Calculated properties

Compound, System, Functional, Remark, Cu 2p3/2 core-level binding energy relative to EF (calibrated against one experimental peak) [eV], Cu 2p3/2 binding energy shift relative to the substrate peak [eV]
adsorbate-free Cu(111), "surface Cu atom (bonded to 9 Cu, and to N of the adsorbate; 0.1 Å above the adsorbate-free surface's top heavy atom; one of 2 alike) beside intact adsorbed NF2, θ = 1.14 nm⁻²", RPBE ΔSCF on r2SCAN+rVV10 geometries, "its lab check passed, but had no case like this", 932.70, -0.11